Simulation summary

Task: estimate the PBEsol result for Zn_Cd (site 2 of 5) in MgCd5Se5Te [#8] (on 1 of 15 sublattice sites).
Answer: lattice constant a 14.31 Å, lattice constant b 4.328 Å, lattice constant c 12.16 Å, mean distance from the doped site to its 4 nearest neighbours 2.478 Å and change in volume per atom -1.254 %

Q: What does RPBE give for the (010) facet of lautite (CuAsS) (slab thickness = 3.8 Å)?
A: The electron affinity is 4.60 eV.

Task: estimate the r2SCAN+D3(BJ) result for Ga_Si (site 1 of 2) in 4H-silicon carbide [#186] (on 1 of 16 sublattice sites) (remark: doubtful: it includes the strain energy of another functional's geometry).
Answer: substitution energy 2.65 eV

Task: estimate the PW91 result for R8 germanium.
Answer: density of states within about 0.4 eV of the Fermi level 0.164 states/eV per atom

Q: What does PET-OMat-S (machine-learned potential) give for ordered Cs0.5Li0.5AuS [#12]?
A: The formation energy is -0.79 eV per atom.

Task: estimate the SevenNet-0 (machine-learned potential) result for ordered Mg0.25Cd0.25Zn0.5O [#6].
Answer: shear modulus (Hill average) 33.61 GPa and Young's modulus (Hill average) 91.96 GPa

Q: What does PBEsol give for HfTa2MoW2C6 [#6]?
A: The computed band gap is 0.00 eV.

Task: estimate the PW91 result for the alpha-quartz silica(0001) surface (slab thickness = 10.9 Å) (remark: doubtful: it includes the strain energy of another functional's geometry).
Answer: surface energy 2.30 J/m²
Measurements on SiO2 (quartz, P3121) find a mean surface energy of 0.78 J/m² (powder).

Q: What does PBEsol give for the ordered Ta0.5Nb0.5N(11-20) surface [#187] (slab thickness = 5.9 Å)?
A: The density of states within about 0.2 eV of the Fermi level is 0.628 states/eV per atom.

Task: estimate the PBE result for ordered SrHf0.5Zr0.5O3 [#12].
Answer: computed band gap 3.76 eV

Task: estimate the PBE result for the MoRh(11-20) surface [#187] (slab thickness = 5.5 Å).
Answer: density of states within about 0.2 eV of the Fermi level 1.166 states/eV per atom

Q: What does r2SCAN+D3(BJ) give for V_O (q = 0) (5-fold site) in K3NbO8 [#121] (24-atom supercell, elemental reference states)?
A: The formation energy is -0.06 eV.